Computed values

orthorhombic Ag3SbS4 (space group #31), temperature: 300, carriers: electrons, doping: 19 | r²SCAN | longitudinal elastic constant c_l (input to AMSET) 66 GPa
Ba2PI (space group R-3m), temperature: 300, carriers: electrons, doping: 19 | r²SCAN | longitudinal elastic constant c_l (input to AMSET) 48 GPa
tetragonal GaCd2CuTe4 (space group #121), temperature: 300, carriers: holes, doping: 19 | strained cells' stresses (r²SCAN+rVV10) | longitudinal elastic constant c_l (input to AMSET) 74 GPa
GeSb4Se8 (space group F-43m), temperature: 300, carriers: electrons, doping: 19 | strained cells' stresses (r²SCAN+rVV10) | longitudinal elastic constant c_l (input to AMSET) 44 GPa
tetragonal In2SbP (space group #122), temperature: 300, bands: hse06, carriers: electrons, doping: 19 | strained cells' stresses (r²SCAN) | longitudinal elastic constant c_l (input to AMSET) 92 GPa